Q: What does rev-vdW-DF2 give for a 5-layer stack of InSe in AbbA BccB CaaC BccB CaaC stacking (sites lettered from the bottom, anions in capitals) (remark: not checked against measurements; sensitive to the choice of valence shells)?
A: The interplanar spacing across the van der Waals gap between layers 1 and 2 from the bottom is 3.010 Å, the interplanar spacing across the van der Waals gap between layers 2 and 3 from the bottom is 3.004 Å, the interplanar spacing across the van der Waals gap between layers 3 and 4 from the bottom is 3.004 Å and the interplanar spacing across the van der Waals gap between layers 4 and 5 from the bottom is 3.010 Å.

Task: estimate the PBE0-D3(BJ)//ωB97X-D3(BJ) result for the gas-phase loss of neutral oxolane from TiCl₄(thf) on electron-impact ionization, giving TiCl₄⁺ and 2 outgoing electrons (thf: tetrahydrofuran) (remark: not checked against measurements).
Answer: thermochemical threshold Eth(0 K) 11.71 eV

Task: estimate the HSE06 ΔSCF on r²SCAN+rVV10 geometries result for an Al atom (in AlClHO; bonded to O and Cl, and to 2 O of the surface) of the adsorbed product of the step O-AlMeCl* + H2O → O-AlCl(OH)* + CH4 (earlier: AlMe2Cl monomer binds at O-H and loses Me as CH4) on hydroxylated monoclinic HfO2(-111), with 2.3 terminal OH and 2.3 bridging OH per nm² (coverage 0.76 per nm²) (remark: not checked against measurements; the product may have lower forms).
Answer: Al 2p3/2 core-level shift with respect to Al bound to 2 C and Cl in gaseous dimethylaluminum chloride -0.86 eV

Q: What does ωB97M-V/SMD//B3LYP-D4 give for the Si-H bond of Si(OSiH₃)₃-H, a model cluster for native silicon oxide, oxidized by aqueous Cl₂ (3 additional explicit water molecules, 1 M etchant, single-step oxidation) (remark: this method missed its lab check)?
A: The ΔG‡ component at 25 °C from the electronic energy in vacuum is -5.3 kJ mol⁻¹, the ΔΔG‡_solv (continuum model, 25 °C) is -7.4 kJ mol⁻¹, the vibrational zero-point term in the activation Gibbs energy at T = 25 °C is 6.6 kJ mol⁻¹, the thermal enthalpy contribution to the Gibbs free energy of activation at 25 °C is 0.2 kJ mol⁻¹ and the activation entropy term −TΔS‡ at 25 °C is 57.6 kJ mol⁻¹.

Q: What does LAK on r²SCAN geometries give for a Zn atom (bonded to 5 O; to 4 O without the defect; 3.82 Å from the defect) at an O vacancy holding one H (charge -1; as H on metal; the missing O was bonded to 2 In and 2 Zn; nearest metals Zn at 1.8 Å, Zn at 2.0 Å, In at 2.1 Å, In at 2.6 Å and Zn at 3.8 Å) in InGaZnO₄ (amorphous) (remark: such values missed their lab check; a learned potential made the glass; it may ionize in a larger cell; metals trap two of the electrons, and in HSE06 such forms are almost never as stable as charge +1)?
A: The ⁶⁷Zn NMR quadrupolar coupling parameter C_Q is -14.1 MHz.

Task: estimate the DFT (r2SCAN) result for La-doped polar orthorhombic Hf₀.₂₅Zr₀.₇₅O₂ (Pca2₁) with La on 6.25% of cation sites and charge-compensating vacancies on 1.56% of O sites (stress-free, single Zr₂₃Hf₇La₂O₆₃ special quasirandom structure, collective polarization reversal through the Pbcm intermediate with oxygen crossing the cation planes) (remark: not checked against measurements).
Answer: transition-state energy for polarization switching, relative to the initial polar state 139.4 meV per formula unit, energy of the switched state referenced to the as-built state, dopants staying on the same sites 5.9 meV per formula unit and c-axis spontaneous polarization, half the polarization change on switching 66.4 μC/cm²

Q: What does rev-vdW-DF2 give for an ordered monolayer of the phosphonic acid C12H24F3O3P (R-PO(OH)2 → RPO3H* + ½ H2, R = 12,12,12-trifluorododecyl) on clean NiAl(110) surface (2.89 molecules per square nanometre, with 1 in the computational cell) (remark: this kind of calculation missed its lab check; such tilts were far too large)?
A: The tail tilt angle θ from the surface normal is 58 degrees.

Q: What does HSE06+rVV10 on r²SCAN+rVV10 geometries give for one Y atom on a substrate-free 1H-MoTe₂ single layer with an isolated Te vacancy in the upper atomic plane of Te (binding site reached from above, in-plane periodic sheet, 62 atoms per cell excluding the adatom)?
A: The ε_HOMO relative to E_vac on the atom's side is -4.73 eV and the LUMO level, with the atom-side vacuum level as zero is -3.81 eV.

Q: What does rev-vdW-DF2 give for an ordered monolayer of the alkyne C8H6 (R-C≡CH → RCC* + ½ H2, R = phenyl) on bare RuAl(110) (3.99 molecules per nm², 2 per cell) (remark: not checked against measurements; r2SCAN+rVV10's magnetism here may be an artefact)?
A: The ΔE_rxn per molecule (vs uncoated surface + gas, negative if favourable) is -2.58 eV, the energy change per unit area on reaction of the gas with the uncoated surface (negative if energy is released) is -10.3 eV/nm² and the WF of the uncoated surface is 4.94 eV.

Task: estimate the PBEsol ΔSCF on r²SCAN+rVV10 geometries result for a Cl atom (in Cl3Ti; bonded to Ti) of the adsorbed product of the step O-H* + TiCl4 → O-TiCl3* + HCl on hydroxylated (111)-oriented slab of bixbyite Y₂O₃ with 3.1 bridged OH groups per nm² (surface coverage 0.52 nm⁻²) (remark: not checked against measurements; the product may have lower forms).
Answer: Cl 2p3/2 core-electron binding energy shift (ΔCEBE) relative to Cl bound to Ti in an isolated TiCl₄ molecule -4.04 eV

Task: estimate the r²SCAN on HSE06 geometries result for the Al_Hf-Sc_Hf complex in ZrHfO₄ [Pc] (polar orthorhombic phase, Hf and Zr in alternate (001) planes, charge -1, spin 1/2, about C1 symmetry, nucleus: Zr with 7 O at 2.02 to 2.33 Å, 2.33 Å from the atom with the most spin) (remark: this charge is never the stable one; the isotropic part lacks core polarization; in a test radical the isotropic part was over 25% off the all-electron value).
Answer: ⁹¹Zr dipolar hyperfine term T (A∥ = a_iso + 2T) -0.47 MHz

Q: What does r²SCAN+rVV10 give for the reaction O-H* + Sn(hmds)2 → O-Sn(hmds)* + SiMe3(NHSiMe3) (first ligand exchange; hmds = bis(trimethylsilyl)amido) on rutile SnO₂(110), hydroxylated with 4.7 terminal OH/nm² and 4.7 bridging OH/nm² (1.29 nm² slab cell) (remark: crowded by its periodic images; other bonds change too; sensitive to the slab's thickness)?
A: The transition-state Bader charge of the reacting H atom is 0.60 e, the transition-state Bader charge of the reacting Sn atom is 1.48 e and the transition-state Bader charge of the reacting N atom is -2.10 e.

Task: estimate the DFT (r2SCAN) result for substitutional Cl on the Si site at the Si-terminated CoSi₂(111)/N-terminated WC-type TaN(0001) coincidence interface (Si replaced by a solute atom 2.3 Å from the interface, coverage one solute per 0.86 nm², 7 and 12 surface cells matched, relative rotation 10.9°, TaN strained -2.2% and -2.2%) (remark: not checked against measurements; an idealized interface, with no sites tried inside the TaN; a lower structure may exist; the clean interface may be only metastable).
Answer: impurity segregation energy with respect to a substitutional lattice site in bulk CoSi₂ (negative if bound) -0.49 eV

Task: estimate the hybrid DFT (HSE06) result for an O vacancy with added F near the Al₂O₃/As-terminated In₀.₅Ga₀.₅As(001) interface (2.8 Å from the upper As-terminated (001) face of In₀.₅Ga₀.₅As, interface 1, into amorphous Al₂O₃) (remark: one site in one model).
Answer: net spin magnetic moment in charge state +1 0.00 Bohr magnetons, shortest interatomic distance from the F atom to a bonded neighbour, Al, charge state +1 1.886 Å and IAO-based partial atomic charge on F at total charge +1 -0.47 e

Q: What does r²SCAN+rVV10//rev-vdW-DF2 give for CH₃CHCHC(CH₃)O adsorbed on Al/Cu-terminated θ-CuAl₂ (101) slab (remark: the same calculation in rev-vdW-DF2 missed its lab check on binding energies)?
A: The Gibbs free energy change on adsorption (harmonic) at 200 °C and 10 Pa is -0.73 eV, the Gibbs free energy change on adsorption (harmonic) at 300 °C and 10 Pa is -0.44 eV and the Gibbs free energy change on adsorption (harmonic) at 400 °C and 10 Pa is -0.15 eV.

Q: What does PBEsol on r²SCAN geometries give for vacancy-mediated lithium diffusion in NbN [P6̄m2] (at a Nb lattice site with a paired Nb vacancy, rich limits bounded by the pure elements or by spontaneously forming vacancies, no competing compounds included) (remark: the same calculation in r2SCAN missed its lab check; diffusion in real samples may be far faster)?
A: The activation energy of diffusion with equilibrium vacancies, Nb-rich is 5.40 eV and the activation energy of diffusion with equilibrium vacancies, N-rich is 2.74 eV.

Q: What does ωB97M-V/C-PCM//B3LYP-D4 give for acid attack by aqueous H₃O⁺ on the silicon nitride model cluster Si(OH)₃-NHSiH₃ with hydrolysis of its Si–N bond (no additional explicit H2O molecules, 1 mol/L etchant, associative route) (remark: this method missed its lab check; no saddle was found, so a constrained structure stands in for it; with so few waters the separated reactants lie too high, so the etchant seems too reactive)?
A: The activation free energy from the separated reactants to the first transition state (Si–O bond formation) at 25 °C is -49.0 kJ mol⁻¹.

Task: estimate the DD-PBE0 on HSE06 geometries result for the point defect Hg_Mg in rock-salt MgO (charge +2, spin 1, about Oh symmetry, nucleus: Hg with 6 O at 2.15 to 2.16 Å, part of the defect and with the most spin).
Answer: net spin within the atom's Voronoi cell 0.392 electrons

Task: estimate the hybrid DFT (HSE06) result for the C_O-Si_Al complex in alpha-Al₂O₃ (charge +1, spin 1, about C1 symmetry, nucleus: O with 4 Al at 1.85 to 1.99 Å, 2.66 Å from the atom with the most spin).
Answer: local p-channel spin population (PAW-sphere projection) 0.038 electrons

Task: estimate the PBEsol on HSE06 geometries result for the Mg_Ga-Mn_Ga complex in alpha-GaN (charge -1, spin 2, about Cs symmetry, nucleus: N with 1 Mn at 1.89 Å, 2 Ga at 1.92 Å and 1 Mg at 2.09 Å, 1.89 Å from the atom with the most spin).
Answer: isotropic ¹⁴N hfcc 0.49 MHz, ¹⁴N dipolar HFCC A_dip (A∥ = A_iso + 2A_dip) -1.40 MHz, quadrupolar coupling constant CQ for nitrogen-14 -1.29 MHz and net spin within the atom's Voronoi cell 0.020 electrons

Q: What does binary-encounter-Bethe (BEB) theory on Hartree-Fock orbitals with an ωB97M-V threshold give for gaseous SiF(OH)3 (name: fluorotrihydroxysilane) (remark: this method missed its lab check)?
A: The maximum of the total ionization cross section σ_ion(E) for electron collisions is 8.08 Å².

Task: estimate the BEEF-vdW on rev-vdW-DF2 geometries result for an ordered monolayer of the silanetriol C12H12O3Si (O-H* + R-Si(OH)3 → O-Si(OH)2R* + H2O, R = biphenyl-4-yl) on 4H-SiC(0001) surface with 1 ML OH (one per outermost Si atom) (4.07 molecules per square nanometre, with 2 in the computational cell) (remark: this kind of calculation missed its lab check; on the hexagonally stacked one of this polytype's two terraces; such changes were mostly too negative; the silanes aren't cross-linked; the uncoated slab has two close forms, which differ in work function).
Answer: ΔΦ (vacuum level shift, no band bending) -0.86 eV

Q: What does optB88-vdW//rev-vdW-DF2 give for the reaction Ru(hfac)2(CO)2* → Ru(hfac)2(CO)* + CO* on Ru(0001) precovered with 3.8 CO per nm² (1.59 nm² cell, hfac: hexafluoroacetylacetonate) (remark: the same calculation in rev-vdW-DF2 missed its lab check on clean surfaces' barriers; any barrier to entering the layer is left out)?
A: The transition-state energy relative to the gas-phase reactant is -2.91 eV.

Q: What does rev-vdW-DF2 give for SiI₂N(CH₃)₂(ads) → SiIN(CH₃)₂(ads) + I(ads) on Ti₅Si₃(0001) with mixed Si/Ti termination (remark: this method missed its lab check; the program warned about an electronic state)?
A: The forward activation barrier from the adsorbed reactant is 0.71 eV.

Task: estimate the PBEsol on HSE06 geometries result for N on O's site in ZrSiO4 [I41/amd] (charge +2, spin 1/2, about C1 symmetry, nucleus: Si with 3 O at 1.59 to 1.60 Å and 1 N at 1.83 Å, 1.83 Å from the atom with the most spin) (remark: a lower, rearranged state exists).
Answer: net spin within the atom's Voronoi cell 0.001 electrons

Q: What does DFT (r2SCAN) give for Zn on Ga's site next to interstitial H in zinc-blende GaAs [F-43m] (charge 0, C3v symmetry)?
A: The H–As bond length at the defect (64-site supercell, single k-point) is 1.516 Å and the net spin magnetic moment is 0 Bohr magnetons.

Task: estimate the DFT (PBEsol) result for randomly placed Zr vacancies in Zr4Al3 [P6/mmm] (6.2 per 100 lattice sites, or 11% of the Zr sites, begun with parallel moments) (remark: many defects may have changed form on relaxing; relaxed without spin).
Answer: N(EF) 0.69 states/(eV atom)

Task: estimate the LAK + Landauer transport result for Ru at the Σ3(112)[11̄0] symmetric tilt GB in fcc Rh (replacing Rh, 1.41 solute atoms per nm²) (remark: the same calculation in r2SCAN missed its lab check on pure metals' clean boundaries; the solute hardly binds there; the solute's site lies off the boundary plane; may not be converged).
Answer: RA_doped − RA_clean 0.012 fΩ m², area-normalized resistance 0.359 fΩ m², average reflection probability R 45.6 % and ballistic Landauer conductance per unit area 1.269 ×10¹⁵ S/m²

Task: estimate the ωB97M-V/C-PCM//B3LYP-D4 result for HF-assisted hydrolysis of the Si–O bond in the SiO₂ cluster model Si(OSiH₃)₂(OH)-OSiH₃ in aqueous solution (3 added explicit waters, c(etchant) = 1 mol/L, along the associative path) (remark: this method missed its lab check).
Answer: Gibbs free energy of the product complex relative to the separated reactants at 25 °C 40.8 kJ mol⁻¹

Q: What does DFT (r2SCAN) give for Zr [P6₃/mmc] (tensile loading in the [21̄1̄0] direction, uniaxial stress state)?
A: The stored elastic energy at 1% elongation is 0.8 meV per atom, the stored elastic energy at 2.5% elongation is 4.9 meV per atom, the stored elastic energy at 3.8% elongation is 10.6 meV per atom, the stored elastic energy at 4.4% elongation is 13.9 meV per atom, the stored elastic energy at 5% elongation is 17.4 meV per atom and the stored elastic energy at 5.3% elongation is 19.3 meV per atom.

Q: What does DFT (r2SCAN) give for AlP (F-43m) with Ge replacing 3.12% of the P atoms (7.6×10²⁰ cm⁻³) (periodically repeated neutral impurity with -43m point symmetry, at the pure host's r2SCAN lattice constants, SOC not included) (remark: not checked against measurements; another form is close in energy, and other methods may prefer it; its carriers are neither clearly free nor bound; the valence band edge is ill-defined)?
A: The mean energy of the majority-spin Ge p level in the valence band (above the valence band edge) is -0.04 eV, the bottom of the majority-spin Ge p level in the valence band (above the valence band edge) is -0.23 eV, the top of the majority-spin Ge p level in the valence band (above the valence band edge) is 0.14 eV, the filling of the majority-spin Ge p level in the valence band is 100 % and the share on Ge of the majority-spin Ge p level in the valence band is 29 %.

Task: estimate the r²SCAN ΔSCF result for Al on Ga's site next to In on Ga's site in beta-Ga2O3 [C2/m] (charge 0, on the Ga site with 6 O at 1.94 to 2.07 Å, atom: O with 1 Ga at 1.83 Å, 1 Al at 1.86 Å and 1 In at 2.10 Å, 1.9 Å from the defect) (remark: such values missed their lab check).
Answer: O 1s binding energy shift with respect to the corresponding site in the pristine bulk -0.15 eV, O 1s XPS chemical shift vs. the mean of all oxygen sites in the defect-free crystal -0.37 eV, initial-state term of ΔEB(O 1s) (defective minus perfect crystal, same site) -0.27 eV and ΔEB(O 1s) due to final-state effects (vs. the same site in the pristine host) 0.12 eV